Compound & Symmetry & System & Method & Remark & Result \\
\hline
tetragonal CoRh & P4/nmm & - & HSE & - & spin polarisation near the Fermi level -50.68 %; largest spin moment on one atom 2.197 μB \\
triclinic Fe3As2O8 & P-1 & - & GGA-PBEsol & - & spin polarisation near the Fermi level -98.13 %; largest spin moment on one atom 3.429 μB \\
orthorhombic BaEuAg2Cu2Ge4 & C222 & +2% [001] uniaxial strain, lateral dimensions fixed & GGA-PBEsol & - & spin polarisation near the Fermi level 53.13 %; largest spin moment on one atom 6.751 μB; energy relative to the unstrained cell 2.663 meV/atom; uniaxial stress, positive in tension 2.130 GPa \\
YZr2Co3 & P4/mmm & - & GGA-PBEsol & - & spin polarisation near the Fermi level -6.53 % \\
Co2O3 & Cmcm & - & r²SCAN & not the ground state & spin polarisation near the Fermi level -22.63 %; largest spin moment on one atom 2.825 μB \\
tetragonal TiNbV2Pd12 & I4/mmm & - & r²SCAN & doubtful: the average over energy may be far from the value at the Fermi level itself, and can even change the other way & spin polarisation near the Fermi level 64.17 % \\
tetragonal Sr2LuRuO6 & P4/mmm & - & LAK & not the ground state; doubtful & spin polarisation near the Fermi level 9.62 % \\
trigonal MoSnS2Te2 & P-3m1 & cell parameters taken from ZrSnS2Te2 & rev-vdW-DF2 & - & spin polarisation near the Fermi level 36.28 %; largest spin moment on one atom 1.896 μB \\
Mg2LaNi9 & R-3m & - & GGA-PBEsol & doubtful & spin polarisation near the Fermi level -15.17 %; largest spin moment on one atom 0.205 μB \\
tetragonal CaNiO2 & P4/mmm & 12 GPa & r2SCAN-L & doubtful & spin polarisation near the Fermi level -41.25 % \\
Hf3VSe8 & R-3m & - & r2SCAN+D3(BJ) & - & spin polarisation near the Fermi level 66.96 % \\
orthorhombic V2SSe3 & Pmn2_1 & - & r2SCAN+rVV10 & - & spin polarisation near the Fermi level 74.34 %; largest spin moment on one atom 1.308 μB \\
cubic HfFe2Al & Fm-3m & uniaxial strain ε = +2% along [110] & DFT-LDA & doubtful: the smearing may have much effect on the result & spin polarisation near the Fermi level -48.10 %; largest spin moment on one atom 0.380 μB \\
orthorhombic Mn4Fe2AlGa & Pmmm & - & LDA (VWN) & - & spin polarisation near the Fermi level 10.36 %; largest spin moment on one atom 1.798 μB \\
monoclinic MoSn2S2Se4 & C2/m & - & v2-sregTM & doubtful & spin polarisation near the Fermi level 37.26 % \\
tetragonal RhPt5Ni4 & P4/mmm & - & HSE & - & spin polarisation near the Fermi level -31.25 %; largest spin moment on one atom 1.380 μB \\